Compound	Space group	Case	Theory	Remark	Result
tetragonal IrRhCo2	I-4m2	-	r²SCAN	-	mean density of states in a window of roughly ±0.2 eV centred on EF 1.137 states/eV per atom; Fermi-surface average of vF 2.819 10⁵ m/s; near-EF spin polarization -6.94 %; largest on-site spin moment 1.978 Bohr magnetons
orthorhombic Au4Al	Cmmm	-	optB86b-vdW	-	mean density of states in a window of roughly ±0.2 eV centred on EF 0.289 states/eV per atom
monoclinic Mo3Re2S7Te3	Cm	2D slab, 2 ML	r2SCAN+D3(BJ)	-	mean density of states in a window of roughly ±0.2 eV centred on EF 0.164 states/eV per atom
Nb2GaC MAX phase	P63/mmc	-	rev-vdW-DF2	-	mean density of states in a window of roughly ±0.2 eV centred on EF 0.440 states/eV per atom
orthorhombic Sc3CAs (1 0 0) surface	Cmcm	5.3 Å slab	r2SCAN+SOC	-	mean density of states in a window of roughly ±0.2 eV centred on EF 0.649 states/eV per atom
tetragonal Co2Zn2Ga	P4/mbm	-	r²SCAN	-	mean density of states in a window of roughly ±0.2 eV centred on EF 0.379 states/eV per atom; Hill-averaged shear modulus GH 61.76 GPa; isotropic Young's modulus in the Voigt–Reuss–Hill (VRH) scheme 162.5 GPa; c11 234.4 GPa; c12 148.3 GPa; c13 98.87 GPa
monoclinic Zn2Ga2Al3 (1 0 0) surface	C2/m	22.8 Å slab	HSE03	-	mean density of states in a window of roughly ±0.2 eV centred on EF 0.331 states/eV per atom
tetragonal V3Ni2 (1 0 1) surface	I4/mmm	9.9 Å slab	vdW-DF	-	mean density of states in a window of roughly ±0.2 eV centred on EF 1.264 states/eV per atom
rhombohedral Y2Ga3Al3 (10-11) surface	R-3m	10.4 Å slab	optB86b-vdW	-	mean density of states in a window of roughly ±0.2 eV centred on EF 0.447 states/eV per atom
tetragonal NbNi	P4/mmm	-	optB88-vdW	-	mean density of states in a window of roughly ±0.2 eV centred on EF 0.894 states/eV per atom; Fermi-surface average of vF 4.536 10⁵ m/s
rhombohedral TaWMo4Al2	R-3m	-	r²SCAN	-	mean density of states in a window of roughly ±0.2 eV centred on EF 0.847 states/eV per atom
tetragonal TiCoNiCu (1 1 0) surface	P4mm	8.4 Å slab	r²SCAN	-	mean density of states in a window of roughly ±0.2 eV centred on EF 0.607 states/eV per atom; near-EF spin polarization -33.51 %; largest on-site spin moment 1.254 Bohr magnetons
monoclinic PtCu2Al	C2/m	-	SG4	-	mean density of states in a window of roughly ±0.2 eV centred on EF 0.296 states/eV per atom; Fermi-surface average of vF 8.268 10⁵ m/s
tetragonal Mo2RuNi (1 0 0) surface	I4/mmm	3.8 Å slab	LDA	doubtful	mean density of states in a window of roughly ±0.2 eV centred on EF 1.042 states/eV per atom
tetragonal Sc4TiN4	I4/m	-	GGA-PBEsol	-	mean density of states in a window of roughly ±0.2 eV centred on EF 0.376 states/eV per atom; Hill-averaged shear modulus GH 128.6 GPa; isotropic Young's modulus in the Voigt–Reuss–Hill (VRH) scheme 311.4 GPa; c11 354.4 GPa; c12 85.25 GPa; c13 93.48 GPa
VNi2Zn	P4/mmm	(110) surface, 3.6 Å film	GGA-PBEsol	-	mean density of states in a window of roughly ±0.2 eV centred on EF 1.117 states/eV per atom
VW2CN2	P-6m2	(11-20) surface, 5.7 Å film	r²SCAN	-	mean density of states in a window of roughly ±0.2 eV centred on EF 0.510 states/eV per atom
tetragonal HfZrSn	P4/nmm	-	HSE03	-	mean density of states in a window of roughly ±0.2 eV centred on EF 0.618 states/eV per atom
tetragonal MgZr2Mo (1 1 0) surface	P4/mmm	7.2 Å slab	HSE	-	mean density of states in a window of roughly ±0.2 eV centred on EF 0.892 states/eV per atom
trigonal SrYZn2Ga2 (11-20) surface	P-3m1	6.7 Å slab	r²SCAN	-	mean density of states in a window of roughly ±0.2 eV centred on EF 0.786 states/eV per atom
orthorhombic Sr3Al2SnGe (1 0 0) surface	Imm2	8.7 Å slab	GGA-PBEsol	doubtful	mean density of states in a window of roughly ±0.2 eV centred on EF 0.459 states/eV per atom
MoCuAl4	P4/mmm	-	r2SCAN+SOC	-	mean density of states in a window of roughly ±0.2 eV centred on EF 0.448 states/eV per atom
TiNi4Al5	P4/mmm	(101) surface, 11.2 Å film	GGA-PBEsol	-	mean density of states in a window of roughly ±0.2 eV centred on EF 0.652 states/eV per atom
tetragonal RhCo4 (1 0 1) surface	I4/mmm	10.1 Å slab	LDA	-	mean density of states in a window of roughly ±0.2 eV centred on EF 1.510 states/eV per atom; near-EF spin polarization -38.33 %; largest on-site spin moment 1.840 Bohr magnetons
monoclinic Ag5F6 (0 1 0) surface	C2/m	14.6 Å slab	HSE	-	mean density of states in a window of roughly ±0.2 eV centred on EF 0.333 states/eV per atom
Ti2CSb	R-3m	(11-20) surface, 4.8 Å film	r2SCAN+rVV10	-	mean density of states in a window of roughly ±0.2 eV centred on EF 0.731 states/eV per atom
rhombohedral TiSe2	R-3m	2D slab, 3 ML	LDA	-	mean density of states in a window of roughly ±0.2 eV centred on EF 0.304 states/eV per atom
Zr5Ga3	-	thin (101)-oriented layer, thickness: approx. 7 Å	LDA	-	mean density of states in a window of roughly ±0.2 eV centred on EF 1.280 states/eV per atom
tetragonal Hf4ZrCo5 (1 0 1) surface	P4/mmm	9.2 Å slab	HSE	-	mean density of states in a window of roughly ±0.2 eV centred on EF 0.350 states/eV per atom; near-EF spin polarization 28.88 %; largest on-site spin moment 1.738 Bohr magnetons
hexagonal HfPtGe (10-10) surface	P-62m	5.8 Å slab	HSE	-	mean density of states in a window of roughly ±0.2 eV centred on EF 0.592 states/eV per atom
hexagonal PdNiGe (10-10) surface	P-62m	21.5 Å slab	GGA-PBEsol	-	mean density of states in a window of roughly ±0.2 eV centred on EF 0.332 states/eV per atom
Pd2InSb	P21/c	(001) surface, 9.2 Å film	LDA	-	mean density of states in a window of roughly ±0.2 eV centred on EF 0.403 states/eV per atom